* N₂H₄(a) → NH₂NH(a) + H(a) on the Ru(10-15) surface with a preadsorbed oxygen density of 8.9 atoms/nm², A = 1.35 nm²: harmonic transition-state theory on RPBE//rev-vdW-DF2 (remark: the layer rearranges into a higher form than its reference, and a lower one may exist; the search may have missed a lower arrangement of the layer) log10 k_fwd (s⁻¹) at 200 °C -0.1, log10 k_fwd (s⁻¹) at 300 °C 2.2, log10 k_fwd (s⁻¹) at 400 °C 3.9, base-10 logarithm of the per-site reverse rate constant in s⁻¹ at 300 °C and unit coverages 7.1